{"compound": "spinel Lu2CdSe4", "method": "r2SCAN+rVV10", "remark": "no self-trapped carrier was found", "E_ST (hole) [eV]": 0.00}
{"compound": "Sn3O4 (tritin tetraoxide)", "space_group": "P2_1/c, no. 14", "system": "Ca interstitial (Ca(i))", "method": "the study of a defect in DD-RSH-CAM (with r2SCAN+rVV10's lattice and size correction)", "DD-RSH-CAM acceptor transition level of the defect relative to the valence band maximum [eV]": 2.76, "distance of the deepest charge transition level from the closer band edge, calculated with DD-RSH-CAM [eV]": 1.39}